- Zr2CoNi3Si4 (C222): r2SCAN net magnetic moment 0.1 μB per atom
- ScAlN2 (P4/mmm): PBE (remark: doubtful: it includes the strain energy of another functional's geometry) energy of mixing from ScN and AlN in the Fm-3m structure 186.5 meV/atom
- AgIn (11-20) (P-6m2), 9.7-Å-thick slab: PET-OMat-S (machine-learned potential) surface energy 0.4 J/m²
- Ge3Si3N8 (Cc), In-on-Ge substitution (In_Ge) (site 2 of 3), site fraction 1/6: PBE lattice constant a 8.192 Å, lattice constant b 14.21 Å, lattice constant c 5.843 Å, mean distance from the doped site to its 4 nearest neighbours 2.063 Å, change in volume per atom 2.987 %
- TiSnO4 (I-4m2), In-on-Sn substitution (In_Sn), site fraction 1/5: PBE calculated widest gap near the Fermi level 2.213 eV, calculated gap between filled and empty levels 0.000 eV
- α-Sr2CrO4 (0 0 1), 12.5-Å-thick slab: r2SCAN density of states within about 0.2 eV of the Fermi level 0.427 states/eV per atom, spin polarisation near the Fermi level 100 %, largest spin moment on one atom 1.651 μB
- Al3As2Sb (11-20) (P3m1), 6.2-Å-thick slab: HSE06@PBE ionization potential 5.5 eV
- VMoN2 (10-10) (P6_3/mmc), 4.8-Å-thick slab: PBE density of states within about 0.2 eV of the Fermi level 0.577 states/eV per atom